DFT results

Compound & Case & Functional & Radial distance R of the 4 nearest As atoms from Ta [Å] & Force constant k of the Ta–As stretch (4 nearest As atoms) [eV/Å²] \\
\hline
AlAs & Ta-on-Al substitution, in the q = +2 charge state & r²SCAN & 2.48 & 10.1 \\